Q: What does DFT-PBEsol give for rutile TiO2 with 1 Ti replaced by Pb and 2 interstitial hydrogen in a supercell of 16 formula units (lowest arrangement found, stress-free, space group P1, the ideal rutile cell's axes a ≤ b, single domain at 0 K and fixed strain) (remark: the same calculation in r2SCAN+rVV10 missed its lab check; the rutile cell can't hold a distortion that may lower it; the cell is polar, so this may be a frozen ferroelectric's response; the gap is narrow, which makes responses unsure; undoped rutile TiO2 comes out much too soft)?
A: The smallest eigenvalue of the static dielectric tensor is 119, the second-largest eigenvalue of the total (electronic + ionic) dielectric tensor is 126 and the static relative permittivity εr (maximum principal value) is 216.

Q: What does DFT-PBEsol give for anatase TiO2 with 4 P for Ti and 1 Ti vacancy in 12 formula units (lowest arrangement found, stress-free, space group P1, the ideal anatase cell's axes a ≤ b, single domain at 0 K and fixed strain) (remark: the same calculation in r2SCAN+rVV10 missed its lab check; the anatase cell is partly reconstructed)?
A: The smallest eigenvalue of the static dielectric tensor is 16.2, the second-largest eigenvalue of the total (electronic + ionic) dielectric tensor is 19.8 and the static relative permittivity εr (maximum principal value) is 29.2.

Task: estimate the DFT-PBEsol result for perovskite BaTiO3 with 1 Ba replaced by Na and 1 O by F in a supercell of 8 formula units (lowest arrangement found, stress-free, space group P1, pseudocubic axes a ≤ b ≤ c, single domain at 0 K and fixed strain) (remark: the same calculation in r2SCAN+rVV10 missed its lab check; a very soft mode makes the permittivity uncertain along one axis; functionals disagree over twofold along one direction; functionals give different space groups; the cell is polar, so this may be a frozen ferroelectric's response).
Answer: smallest eigenvalue of the static dielectric tensor 30.0, second-largest eigenvalue of the total (electronic + ionic) dielectric tensor 53.4 and static relative permittivity εr (maximum principal value) 640

Task: estimate the DFT (LDA) result for Mg-substituted perovskite SrZrO3 (1 Mg on Sr sites per 8 formula units) (stress-free, space group Pm, pseudocubic axes a ≤ b ≤ c, single domain at 0 K and fixed strain) (remark: the same calculation in r2SCAN+rVV10 missed its lab check).
Answer: smallest eigenvalue of the static dielectric tensor 26.6, second-largest eigenvalue of the total (electronic + ionic) dielectric tensor 30.2 and static relative permittivity εr (maximum principal value) 31.6

Task: estimate the DFT (LDA) result for an anatase TiO2 supercell of 16 formula units with 1 Ga and 1 V substituting for Ti (lowest arrangement found, stress-free, space group P1, the ideal anatase cell's axes a ≤ b, single domain at 0 K and fixed strain) (remark: the same calculation in r2SCAN+rVV10 missed its lab check; the cell is polar, so this may be a frozen ferroelectric's response).
Answer: smallest eigenvalue of the static dielectric tensor 28.4, second-largest eigenvalue of the total (electronic + ionic) dielectric tensor 44.7 and static relative permittivity εr (maximum principal value) 58.3

Q: What does DFT (LDA) give for rutile TiO2 with 1 Y for Ti and 1 Cl for O in 16 formula units (lowest arrangement found, stress-free, space group Cm, the ideal rutile cell's axes a ≤ b, single domain at 0 K and fixed strain) (remark: the same calculation in r2SCAN+rVV10 missed its lab check; the rutile cell can't hold a distortion that may lower it; a very soft mode makes the permittivity uncertain along one axis; the cell is polar, so this may be a frozen ferroelectric's response; its symmetry isn't settled; undoped rutile TiO2 comes out much too soft)?
A: The smallest eigenvalue of the static dielectric tensor is 31.9, the second-largest eigenvalue of the total (electronic + ionic) dielectric tensor is 135 and the lower bound on the highest principal static permittivity is 210.

Task: estimate the r2SCAN+rVV10 with PBEsol's Born charges and ε∞ result for perovskite BaTiO3 with 1 Ba replaced by Bi and 1 Ti by Sc in a supercell of 8 formula units (one quasi-random cell, stress-free, space group R3m, pseudocubic axes a ≤ b ≤ c, single domain at 0 K and fixed strain) (remark: this method missed its lab check; the cell is polar, so this may be a frozen ferroelectric's response).
Answer: smallest eigenvalue of the static dielectric tensor 24.4, second-largest eigenvalue of the total (electronic + ionic) dielectric tensor 51.1 and static relative permittivity εr (maximum principal value) 51.1

Task: estimate the DFT-PBEsol result for perovskite CaTiO3:Mg,Nb (1 Mg_Ti + 2 Nb_Ti per 8 f.u.) (lowest arrangement found, stress-free, space group P1, pseudocubic axes a ≤ b ≤ c, single domain at 0 K and fixed strain) (remark: the same calculation in r2SCAN+rVV10 missed its lab check; the cell is polar, so this may be a frozen ferroelectric's response; r2SCAN+rVV10 overestimates undoped CaTiO3's permittivity).
Answer: smallest eigenvalue of the static dielectric tensor 105, second-largest eigenvalue of the total (electronic + ionic) dielectric tensor 153 and static relative permittivity εr (maximum principal value) 220

Task: estimate the r2SCAN+rVV10 with PBEsol's Born charges and ε∞ result for rutile-phase TiO2 containing 1 B in place of Ti and 1 F in place of O per 16 formula units (lowest arrangement found, stress-free, space group P1, the ideal rutile cell's axes a ≤ b, single domain at 0 K and fixed strain) (remark: this method missed its lab check; the rutile cell can't hold a distortion that may lower it; the cell is polar, so this may be a frozen ferroelectric's response; undoped rutile TiO2 comes out much too soft).
Answer: smallest eigenvalue of the static dielectric tensor 105, second-largest eigenvalue of the total (electronic + ionic) dielectric tensor 117 and static relative permittivity εr (maximum principal value) 167

Q: What does DFT-PBEsol give for rock-salt CaO with 2 Ba for Ca in 16 formula units (one quasi-random cell, stress-free, space group Fmmm, pseudocubic axes a ≤ b ≤ c, single domain at 0 K and fixed strain) (remark: the same calculation in r2SCAN+rVV10 missed its lab check)?
A: The smallest eigenvalue of the static dielectric tensor is 22.2, the second-largest eigenvalue of the total (electronic + ionic) dielectric tensor is 26.2 and the static relative permittivity εr (maximum principal value) is 28.5.

Task: estimate the DFT (LDA) result for rutile-type TiO2 with 1 Y and 1 V substituted on the Ti sublattice per 16-formula-unit cell (lowest arrangement found, stress-free, space group P1, the ideal rutile cell's axes a ≤ b, single domain at 0 K and fixed strain) (remark: the same calculation in r2SCAN+rVV10 missed its lab check; the rutile cell can't hold a distortion that may lower it; the cell is polar, so this may be a frozen ferroelectric's response; undoped rutile TiO2 comes out much too soft).
Answer: smallest eigenvalue of the static dielectric tensor 142, second-largest eigenvalue of the total (electronic + ionic) dielectric tensor 198 and static relative permittivity εr (maximum principal value) 279

Q: What does DFT (LDA) give for rutile TiO2 with 2 Al for Ti and 1 Mo for Ti in 8 formula units (lowest arrangement found, stress-free, space group Imm2, the ideal rutile cell's axes a ≤ b, single domain at 0 K and fixed strain) (remark: the same calculation in r2SCAN+rVV10 missed its lab check; functionals give different space groups; the cell is polar, so this may be a frozen ferroelectric's response; undoped rutile TiO2 comes out much too soft)?
A: The smallest eigenvalue of the static dielectric tensor is 48.0, the second-largest eigenvalue of the total (electronic + ionic) dielectric tensor is 64.1 and the static relative permittivity εr (maximum principal value) is 182.

Q: What does r2SCAN+rVV10 with PBEsol's Born charges and ε∞ give for KNbO3 with the perovskite structure ((110) film at +2% biaxial strain, space group Cm, pseudocubic axes a ≤ b, single domain at 0 K and fixed strain) (remark: this method missed its lab check; functionals disagree over twofold along one direction; functionals give different space groups; the cell is polar, so this may be a frozen ferroelectric's response; one mode may be slightly unstable)?
A: The smallest eigenvalue of the static dielectric tensor is 17.7, the second-largest eigenvalue of the total (electronic + ionic) dielectric tensor is 37.4 and the static relative permittivity εr (maximum principal value) is 41.4.

Task: estimate the DFT (LDA) result for perovskite SrZrO3:N,F (1 N_O + 1 F_O per 8 f.u.) (lowest arrangement found, stress-free, space group P1, pseudocubic axes a ≤ b ≤ c, single domain at 0 K and fixed strain) (remark: the same calculation in r2SCAN+rVV10 missed its lab check; the cell is polar, so this may be a frozen ferroelectric's response).
Answer: smallest eigenvalue of the static dielectric tensor 29.3, second-largest eigenvalue of the total (electronic + ionic) dielectric tensor 31.7 and static relative permittivity εr (maximum principal value) 32.7

Task: estimate the DFT-PBEsol result for perovskite BaTiO3 with 1 W substituting for Ti and 1 Ba vacancy per 8 formula units (lowest arrangement found, stress-free, space group R3m, pseudocubic axes a ≤ b ≤ c, single domain at 0 K and fixed strain) (remark: the same calculation in r2SCAN+rVV10 missed its lab check; the cell is polar, so this may be a frozen ferroelectric's response).
Answer: smallest eigenvalue of the static dielectric tensor 90.0, second-largest eigenvalue of the total (electronic + ionic) dielectric tensor 116 and static relative permittivity εr (maximum principal value) 116